Simulation summary

crystal  space group  system  theory  remark  result
InGaZnO$_{4}$  P2/m, monoclinic  Zn$_{\mathrm{In}}$ defect, Ga and Zn ordered in rows, charge 0, spin 1/2, on the In site with 6 O at a mean 2.19 Å, about C2h symmetry, nucleus: Ga with 5 O at 1.87 to 2.17 Å, 3.89 Å from the atom with the most spin, mean of 2 alike  HSE06 hybrid DFT  the isotropic part lacks core polarization  isotropic ⁶⁹Ga hyperfine coupling a -4.55 MHz; axial ⁶⁹Ga hyperfine coupling b (A∥ = a + 2b) -0.11 MHz
reaction Rh(cod)(Cp)* + H* → Rh(cod)* + CpH* on Rh(111) precovered with 5.1 H per nm²  -  1.57 nm² cell, cod: 1,5-cyclooctadiene  optB88-vdW//rev-vdW-DF2  the same calculation in rev-vdW-DF2 missed its lab check on clean surfaces' barriers; the path may rise further; a lower path may have been missed; only an estimate, as no saddle converged  activation barrier from the separately adsorbed reactants 0.77 eV
polar orthorhombic (Pca21) Hf$_{0.5}$Zr$_{0.5}$O$_{2}$ with Ga on 6.25% of the cation sites and compensating vacancies on 1.56% of the O sites  -  Hf$_{15}$Zr$_{15}$Ga$_{2}$O$_{63}$ SQS (one configuration), (001) film strained biaxially by -2%, collective polarization reversal with role reversal of polar and spacer layers  r2SCAN meta-GGA  not checked against measurements  switching barrier 49.6 meV per formula unit; energy of the reversed state relative to the start, with the dopants left in place 27.8 meV per formula unit; spontaneous polarization (half the charge switched along c) 49.9 μC/cm²
gas-phase dissociative electron attachment e⁻ + Ru(cod)(CO) → Ru(CO)⁻ + cod  -  cod: 1,5-cyclooctadiene  PBE0-D3(BJ)//ωB97X-D3(BJ)  not checked against measurements  thermochemical threshold energy at 0 K 1.69 eV
clean silicon (001) 2×1 surface under an equibiaxial in-plane strain of +3.0%  -  reaction SiH2Cl2(g) → SiH2Cl* + Cl* (dissociative adsorption; the two halves go to facing atoms of two dimer rows) at whichever two nearby dimer atoms give the lowest path (bare Si and bare Si), cell cross-section 2.51 nm² parallel to the surface  RPBE//r²SCAN+rVV10  not checked against measurements; a bare dimer is flat rather than buckled in some state; on this stretched face a flat dimer may be lower; the surface has already gained unpaired spins  adsorption energy before reaction (negative if bound) 0.36 eV
α-cristobalite SiO2(101) with 4.9 single silanols per nm²  -  N atom (in C6H16HfN2; bonded to 2 C and Hf; one of 2 alike) of the adsorbed product of the step O-Hf(NEtMe)3* + H → O-Hf(NEtMe)2* + HNEtMe (earlier: Hf(NEtMe)4 binds at O-H and loses NEtMe as HNEtMe), coverage 0.61 per nm²  r²SCAN ΔSCF on r²SCAN+rVV10 geometries  its lab check passed, but had no case like this; the product may have lower forms  core-level N 1s binding energy (from the vacuum level of the adsorbate-free surface, calibrated to one measured line) 402.84 eV
interstitial Cl in a stack of amorphous SiO2 between Ru(0001) electrodes with 1.1 more O per nm²  -  1.9 Å from the electrode's outer plane at interface 1, 10.5×10¹³ per cm²  DFT (PBEsol)  one site in one model  number of Bader electrons that the electrode gains from the defect -0.41; Bader charge of the Cl atom -0.40 e
Ir  Fm$\bar{3}$m, cubic  (110) biaxial tension, equal in-plane strains, zero out-of-plane normal stress  r2SCAN meta-GGA  past the first instability in r2SCAN  stiffness of the softest long-wavelength acoustic wave (at 8% biaxial strain) 96.4 GPa; stiffness of the softest long-wavelength acoustic wave (at 12% biaxial strain) 42.4 GPa
one Au atom on free-standing monolayer 1H-MoS2 with one S vacancy in the upper face, at 2% biaxial tension  -  -  HSE06+rVV10 on r²SCAN+rVV10 geometries  the same calculation in r2SCAN+rVV10 missed its lab check  binding energy (at its deepest site, against the free atom, positive if bound) 3.55 eV; energy relative to the free atom (at the transition state for passing through) 1.49 eV; energy relative to an adatom on the pristine sheet (at its deepest site) -2.74 eV; energy relative to an adatom on the pristine sheet (at the transition state for passing through) 2.30 eV
W at an Ru site in a-Ru$_{50}$Ta$_{50}$  -  averaged over sites  r2SCAN meta-GGA  this method missed its lab check; a learned potential made the glass; some hops don't start from their lowest state; only 2 sites gave a value; sites were chosen for an easy hop of the host's atom  activation energy of the vacancy hop relative to Ru's own (barrier difference less binding) 0.06 eV
Si–Cl bond cleavage by OH⁻ in aqueous solution in the Si(OSiH$_{3}$)(OH)$_{2}$-Cl cluster model of SiO$_{2}$ with residual Cl  -  3 additional explicit water molecules, 1 M etchant, direct pathway without adduct formation  LC-ωPBE-D3(BJ)/SMD//B3LYP-D4  this method missed its lab check  Gibbs energy of the reactant complex relative to the separated reactants (25 °C) -23.5 kJ/mol; Gibbs energy of the transition state relative to the separated reactants (Si-O forms and Si-Cl breaks, 25 °C) 26.4 kJ/mol; Gibbs energy of the product complex relative to the separated reactants (25 °C) -107.1 kJ/mol
the reaction SiH3Cl* → SiH3* + Cl* on Ni/Si-terminated NiSi(111) precovered with 2.6 Si per nm²  -  1.16 nm² cell  harmonic transition-state theory on rev-vdW-DF2  this method missed its lab check on clean surfaces' barriers; the path may rise further; only an estimate, as no saddle converged  log10 of the forward rate constant in s⁻¹ (200 °C) 6.3; log10 of the forward rate constant in s⁻¹ (300 °C) 7.1; log10 of the forward rate constant in s⁻¹ (400 °C) 7.7; log10 of the backward rate constant in s⁻¹ (300 °C, per site at unit coverages) 0.7; log10 of the reaction probability per collision from the gas (300 °C) -5.2
vapor-phase conversion of MoCl$_{5}$ and SiH$_{2}$Cl$_{2}$ into MoHCl$_{4}$ and SiHCl$_{3}$ by exchange of ligands  -  -  ωB97M-V//ωB97X-D3(BJ)  not checked against measurements  reaction enthalpy at 298 K -49.0 kJ/mol; Gibbs energy of reaction at 100 °C and 1 bar -52.1 kJ/mol; Gibbs energy of reaction at 200 °C and 1 bar -52.7 kJ/mol; Gibbs energy of reaction at 300 °C and 1 bar -53.3 kJ/mol; Gibbs energy of reaction at 400 °C and 1 bar -53.8 kJ/mol
Pt$_{3}$Ga  P4/mbm, tetragonal  r2SCAN lattice parameters and atomic positions  r²SCAN + SOC  -  mean Fermi velocity 3.36 ×10⁵ m/s
amorphous Si3N4 with 4.3 NH2 and 4.3 NH per nm², carrying the product of Ru(dmbd)(CO)3 → Ru(dmbd)(CO)2* + CO  -  reaction Ru(dmbd)(CO)2* + H2 → Ru(dmbd)(CO)(H2)* + CO (with the co-reactant's H-H bond parted), cell footprint 1.16 nm²  r²SCAN+rVV10  not checked against measurements; its edge-sharing tetrahedra may be unusually reactive; one patch of a glass that a learned potential made; the slab has a lower form  reaction energy (from the separated reactants to the adsorbed products) 1.32 eV; reaction energy (from the separated reactants to the separated products) 1.37 eV; desorption energy of the gaseous product 0.05 eV
amorphous Ga-Zn oxide (Ga:Zn = 1:5)  -  Ga atom (bonded to 4 O; 3.18 Å from the defect) at an O vacancy holding two H (charge +2; as one H on metal and a hydroxyl; the missing O was bonded to 4 Zn; nearest metals Zn at 2.1 Å, Zn at 2.2 Å, Zn at 2.3 Å, Zn at 2.8 Å and Zn at 3.7 Å)  HSE06 on r²SCAN geometries  such values missed their lab check; a learned potential made the glass  quadrupole coupling C_Q of ⁷¹Ga 9.3 MHz
gaseous Si(NCO)2  -  name: bis(isocyanato)silicon  ωB97M-V without VV10//ωB97X-D3(BJ)  not checked against measurements  mean static electronic polarizability 11.3 Å³
Al/Ni-terminated NiAl(110) with one outermost Al atom replaced by Si  -  -  RPBE on rescaled rev-vdW-DF2 geometries  the same calculation in rev-vdW-DF2 missed its lab check on pure metals  substitution energy (Si taken from solid Si, Al returned to solid Al) 0.12 eV; segregation energy (from the like site 4.2 Å deep, negative if this site is favored) -0.27 eV
N/RhSi(011) with Si termination (MnP-type, b < a < c setting)  -  1.58 nm² of surface per periodic cell  rev-vdW-DF2  not checked against measurements; the surface itself rearranges; lies above a mixture of thinner and denser layers in rev-vdW-DF2  mean formation energy per adsorbate (2.5 per nm², against N2(g)) 0.59 eV; mean formation energy per adsorbate (5.1 per nm², against N2(g)) 0.56 eV
Co(CO) on the Si-terminated (111) surface of CoSi$_{2}$ precovered with 8.1 O/nm²  -  1.12 nm² of surface per periodic cell  r²SCAN+rVV10//rev-vdW-DF2  the same calculation in rev-vdW-DF2 missed its lab check on clean surfaces; the surface itself rearranges; the layer rearranges into a lower form than its reference; an adsorbed state may be short-lived; the layer has a lower arrangement that the search missed; the search may have missed a lower arrangement of the layer; may include a further rebuilding of the surface  formation energy (against Co(s), CH4(g), H2O(g) and H2(g)) 1.07 eV; change in adsorption energy from the clean surface (positive if weaker) 0.23 eV
stack of α-In2Se3 (fourfold side up), α-In2Se3 (fourfold side down) and α-In2Se3 (fourfold side down) (bottom to top) in AcBbA BcCaB CaAbC stacking  -  stacking written from the bottom layer up, anion sites capitalized  r²SCAN+rVV10  not checked against measurements; rough, as the gap is nearly or fully closed  valence band maximum relative to the vacuum above (at 0.30 of the way from Γ to M) -6.706 eV; share of the valence band maximum on layer 1 from the bottom 0.00 %; share of the valence band maximum on layer 2 from the bottom 0.00 %; share of the valence band maximum on layer 3 from the bottom 100 %; conduction band minimum relative to the vacuum above (at Γ) -6.691 eV; share of the conduction band minimum on layer 1 from the bottom 41 %
[RuF2(OH)4]2- (solvent: water)  -  octahedral, S = 1  ωB97M-V/SMD//B3LYP-D4 with no outer waters  -  lowest Wiberg bond order from Ru to F 0.35; highest Wiberg bond order from Ru to F 0.41; lowest Wiberg bond order from Ru to hydroxide 0.53; highest Wiberg bond order from Ru to hydroxide 0.65
gas-phase electron-impact dissociative ionization OsO$_{2}$F + e⁻ → O⁺ + OsOF + 2e⁻  -  -  CCSD(T)//ωB97X-D3(BJ)  not checked against measurements; a large triples correction  thermochemical threshold energy at 0 K 19.58 eV
CF$_{2}$ on a TiN(111) slab whose next N layer is fully exchanged for O  -  1.08 intact molecules per nm²  rev-vdW-DF2  an idealized termination  shortest bond from adsorbate C to surface Ti 2.13 Å
gaseous MoCl3(OiPr)⁻  -  quartet, anion of: trichloro(isopropoxo)molybdenum  PBE0-D3(BJ)//ωB97X-D3(BJ)  the doublet is spin-contaminated, so the true gap may differ much  electronic energy of the doublet relative to the quartet 0.56 eV
Mo native oxide, modeled as a-MoO$_{3}$ with 4.1 OH/nm²  -  MoO2Cl2 adsorbed on a full inhibitor layer of butanethiol (bound by BuSH + OH* → C4H9S* + H2O; 4.1 per nm²), less one molecule per cell,, cell footprint 1.46 nm²  transition-state theory on rev-vdW-DF2//r²SCAN+rVV10  not checked against measurements; one patch of a glass that a learned potential made; with estimated vibrations  Arrhenius activation energy of molecular desorption (400 °C) 0.74 eV; log10 of the rate constant of molecular desorption in s⁻¹ (250 °C) 9.9; log10 of the rate constant of molecular desorption in s⁻¹ (400 °C) 11.5; log10 of the rate constant of molecular desorption in s⁻¹ (550 °C) 12.5
GaAs  F-43m  in shear on (001) along [110], other stresses relaxed  r2SCAN meta-GGA  -  shear modulus (at small strain) 59 GPa
vacuum-separated Hf$_{0.5}$Zr$_{0.5}$O$_{2}$ (112) slab containing 8 cation planes and constructed from the tetragonal structure (space group P42/nmc)  -  clean (2×1) surface unit cell, Hf planes alternating with Zr planes, indexed to a 3.6 × 3.6 × 5.2 Å bulk cell  r²SCAN on r²SCAN+rVV10 geometries  not checked against measurements; it may have no barrier to the lower form; only metastable  surface energy (mean of both faces) 1.73 J/m2; energy relative to the bulk monoclinic (P21/c) phase 608.0 meV per cation; magnitude of the difference between its faces' vacuum levels 0.00 eV
gaseous AlMe2(NCO)  -  name: (isocyanato)dimethylaluminium  ωB97X-D3(BJ)  -  zero-point energy 2.318 eV
decomposition of surface-bound SiF$_{3}$CH$_{3}$ to surface-bound CH$_{3}$ and SiF$_{3}$ on silicon-terminated C54-TiSi$_{2}$(111)  -  -  harmonic transition-state theory on rev-vdW-DF2  this method missed its lab check on barriers  log10 of the forward rate constant in s⁻¹ (200 °C) -5.1; log10 of the forward rate constant in s⁻¹ (300 °C) -2.2; log10 of the forward rate constant in s⁻¹ (400 °C) -0.2; log10 of the backward rate constant in s⁻¹ (300 °C, per site at unit coverages) -1.2; log10 of the reaction probability per collision from the gas (300 °C) -15.6
freestanding (111)-oriented ZrO$_{2}$ thin film 4 cation layers thick, cut from the ferroelectric orthorhombic Pca2_1 phase  -  c as polar axis, positive polar surface functionalized with OH⁻ and negative one with H⁺, areal density 1 per 46 Å² each  r²SCAN+rVV10  not checked against measurements  mean bond length in cation layer 1 (counted from the polarization's positive face) 2.150 Å; mean bond length in cation layer 2 (counted from the polarization's positive face) 2.147 Å; mean bond length in cation layer 3 (counted from the polarization's positive face) 2.148 Å; mean bond length in cation layer 4 (counted from the polarization's positive face) 2.125 Å
gaseous ZrF4(C2H4)⁺  -  doublet, in loosely held pieces, cation of: (ethylene)tetrafluorozirconium  ωB97X-D3(BJ)  -  Hirshfeld charge on the Zr atom 1.13 e; least positive Hirshfeld charge on one F atom -0.23 e; most positive Hirshfeld charge on one F atom -0.19 e; Hirshfeld spin population on the Zr atom 0.01; lowest Hirshfeld spin population on one F atom 0.00; highest Hirshfeld spin population on one F atom 0.08